Calculated properties

ordered Cd$_{0.5}$Zn$_{0.5}$Te in R3m, #160 | r²SCAN+rVV10 | K/μ 2.59 | longitudinal acoustic velocity 3.49 km s⁻¹ | shear sound velocity 1.76 km s⁻¹ | mean sound speed 1.98 km s⁻¹ | θ$_{D}$ 187 K | minimal lattice thermal conductivity (k$_{min}$) 0.39 W/m·K
Au$_{3}$NiBa$_{8}$ in C222, #21 | r²SCAN (remark: metallic, and in good metals electrons carry most of the heat) | K/μ 1.86 | longitudinal acoustic velocity 2.19 km s⁻¹ | shear sound velocity 1.22 km s⁻¹ | mean sound speed 1.36 km s⁻¹ | θ$_{D}$ 111 K | minimal lattice thermal conductivity (k$_{min}$) 0.19 W/m·K
CaFe$_{2}$Sb$_{2}$P$_{6}$O$_{24}$ in R$\bar{3}$, #148 | r²SCAN+U | K/μ 1.37 | longitudinal acoustic velocity 6.33 km s⁻¹ | shear sound velocity 3.85 km s⁻¹ | mean sound speed 4.25 km s⁻¹ | θ$_{D}$ 543 K | minimal lattice thermal conductivity (k$_{min}$) 1.4 W/m·K
Ir$_{5}$ZrSc$_{4}$ in P4/mmm, #123 | r²SCAN (remark: metallic, and in good metals electrons carry most of the heat) | K/μ 2.35 | longitudinal acoustic velocity 4.80 km s⁻¹ | shear sound velocity 2.50 km s⁻¹ | mean sound speed 2.80 km s⁻¹ | θ$_{D}$ 325 K | minimal lattice thermal conductivity (k$_{min}$) 0.83 W/m·K
SnLa$_{2}$O$_{2}$ in I4/mmm, #139 | r²SCAN (remark: metallic, and in good metals electrons carry most of the heat) | K/μ 1.80 | longitudinal acoustic velocity 4.08 km s⁻¹ | shear sound velocity 2.31 km s⁻¹ | mean sound speed 2.57 km s⁻¹ | θ$_{D}$ 265 K | minimal lattice thermal conductivity (k$_{min}$) 0.58 W/m·K
TlLuS2 in R-3m | r²SCAN | K/μ 1.70 | longitudinal acoustic velocity 3.57 km s⁻¹ | shear sound velocity 2.05 km s⁻¹ | mean sound speed 2.28 km s⁻¹ | θ$_{D}$ 232 K | minimal lattice thermal conductivity (k$_{min}$) 0.50 W/m·K
ZrLaF$_{7}$ in P2$_{1}$, #4 | r²SCAN | K/μ 1.89 | longitudinal acoustic velocity 4.35 km s⁻¹ | shear sound velocity 2.42 km s⁻¹ | mean sound speed 2.70 km s⁻¹ | θ$_{D}$ 310 K | minimal lattice thermal conductivity (k$_{min}$) 0.76 W/m·K
BaAg2TiS4 in I222 | r²SCAN | K/μ 2.79 | longitudinal acoustic velocity 3.65 km s⁻¹ | shear sound velocity 1.80 km s⁻¹ | mean sound speed 2.02 km s⁻¹ | θ$_{D}$ 208 K | minimal lattice thermal conductivity (k$_{min}$) 0.48 W/m·K
ordered Sr$_{1.5}$Ca$_{0.5}$N in C2/m, #12 | r²SCAN+rVV10 (remark: metallic, and in good metals electrons carry most of the heat) | K/μ 2.54 | longitudinal acoustic velocity 3.70 km s⁻¹ | shear sound velocity 1.88 km s⁻¹ | mean sound speed 2.11 km s⁻¹ | θ$_{D}$ 207 K | minimal lattice thermal conductivity (k$_{min}$) 0.45 W/m·K
MoFe4Ru in F-43m | r²SCAN (remark: metallic, and in good metals electrons carry most of the heat) | K/μ 2.22 | longitudinal acoustic velocity 5.83 km s⁻¹ | shear sound velocity 3.09 km s⁻¹ | mean sound speed 3.46 km s⁻¹ | θ$_{D}$ 442 K | minimal lattice thermal conductivity (k$_{min}$) 1.2 W/m·K
Ba6AgAu in R-3 | r²SCAN (remark: metallic, and in good metals electrons carry most of the heat) | K/μ 1.77 | longitudinal acoustic velocity 2.20 km s⁻¹ | shear sound velocity 1.25 km s⁻¹ | mean sound speed 1.39 km s⁻¹ | θ$_{D}$ 109 K | minimal lattice thermal conductivity (k$_{min}$) 0.18 W/m·K
CuZnAuO4 in Imma | r²SCAN | K/μ 3.29 | longitudinal acoustic velocity 4.08 km s⁻¹ | shear sound velocity 1.89 km s⁻¹ | mean sound speed 2.13 km s⁻¹ | θ$_{D}$ 271 K | minimal lattice thermal conductivity (k$_{min}$) 0.80 W/m·K
RbPO3 in P21/c | r²SCAN | K/μ 1.97 | longitudinal acoustic velocity 3.85 km s⁻¹ | shear sound velocity 2.12 km s⁻¹ | mean sound speed 2.36 km s⁻¹ | θ$_{D}$ 276 K | minimal lattice thermal conductivity (k$_{min}$) 0.69 W/m·K
Sc$_{3}$Y$_{5}$Se$_{8}$ in R$\bar{3}$m, #166 | r²SCAN (remark: metallic, and in good metals electrons carry most of the heat) | K/μ 2.25 | longitudinal acoustic velocity 4.93 km s⁻¹ | shear sound velocity 2.60 km s⁻¹ | mean sound speed 2.91 km s⁻¹ | θ$_{D}$ 307 K | minimal lattice thermal conductivity (k$_{min}$) 0.71 W/m·K
Sc2Ni3PtGa2 in P3m1 | r²SCAN (remark: metallic, and in good metals electrons carry most of the heat) | K/μ 2.96 | longitudinal acoustic velocity 4.94 km s⁻¹ | shear sound velocity 2.38 km s⁻¹ | mean sound speed 2.68 km s⁻¹ | θ$_{D}$ 324 K | minimal lattice thermal conductivity (k$_{min}$) 0.89 W/m·K
Ni$_{4}$Ti$_{2}$HfAs$_{4}$ in Pm, #6 | r²SCAN (remark: metallic, and in good metals electrons carry most of the heat) | K/μ 2.03 | longitudinal acoustic velocity 5.52 km s⁻¹ | shear sound velocity 3.01 km s⁻¹ | mean sound speed 3.36 km s⁻¹ | θ$_{D}$ 407 K | minimal lattice thermal conductivity (k$_{min}$) 1.1 W/m·K
AuAl5S8 in F-43m | r²SCAN | K/μ 2.55 | longitudinal acoustic velocity 6.22 km s⁻¹ | shear sound velocity 3.16 km s⁻¹ | mean sound speed 3.54 km s⁻¹ | θ$_{D}$ 399 K | minimal lattice thermal conductivity (k$_{min}$) 1.0 W/m·K
Co$_{2}$La$_{2}$O$_{3}$Se$_{2}$ in I4/mmm, #139 | r²SCAN | K/μ 2.00 | longitudinal acoustic velocity 4.78 km s⁻¹ | shear sound velocity 2.62 km s⁻¹ | mean sound speed 2.92 km s⁻¹ | θ$_{D}$ 338 K | minimal lattice thermal conductivity (k$_{min}$) 0.84 W/m·K
gallium fluoride in Cmcm, #63 | r²SCAN | K/μ 1.00 | longitudinal acoustic velocity 5.36 km s⁻¹ | shear sound velocity 3.51 km s⁻¹ | mean sound speed 3.85 km s⁻¹ | θ$_{D}$ 481 K | minimal lattice thermal conductivity (k$_{min}$) 1.2 W/m·K
Nb$_{3}$As in P4$_{2}$/n, #86 | r²SCAN (remark: metallic, and in good metals electrons carry most of the heat) | K/μ 2.82 | longitudinal acoustic velocity 5.78 km s⁻¹ | shear sound velocity 2.83 km s⁻¹ | mean sound speed 3.18 km s⁻¹ | θ$_{D}$ 366 K | minimal lattice thermal conductivity (k$_{min}$) 0.95 W/m·K
lanthanum indate in P6$_{3}$cm, #185 | r²SCAN | K/μ 2.63 | longitudinal acoustic velocity 5.74 km s⁻¹ | shear sound velocity 2.89 km s⁻¹ | mean sound speed 3.24 km s⁻¹ | θ$_{D}$ 385 K | minimal lattice thermal conductivity (k$_{min}$) 1.0 W/m·K
GaRh$_{5}$Mg$_{4}$ in P4/mmm, #123 | r²SCAN (remark: metallic, and in good metals electrons carry most of the heat) | K/μ 1.90 | longitudinal acoustic velocity 5.54 km s⁻¹ | shear sound velocity 3.08 km s⁻¹ | mean sound speed 3.43 km s⁻¹ | θ$_{D}$ 419 K | minimal lattice thermal conductivity (k$_{min}$) 1.1 W/m·K
NbTiBiO$_{6}$ in P$\bar{3}$1c, #163 | r²SCAN | K/μ 2.17 | longitudinal acoustic velocity 6.23 km s⁻¹ | shear sound velocity 3.33 km s⁻¹ | mean sound speed 3.72 km s⁻¹ | θ$_{D}$ 471 K | minimal lattice thermal conductivity (k$_{min}$) 1.3 W/m·K
AuLa$_{3}$O$_{6}$ in P2/m, #10 | r²SCAN | K/μ 2.71 | longitudinal acoustic velocity 4.91 km s⁻¹ | shear sound velocity 2.44 km s⁻¹ | mean sound speed 2.74 km s⁻¹ | θ$_{D}$ 327 K | minimal lattice thermal conductivity (k$_{min}$) 0.88 W/m·K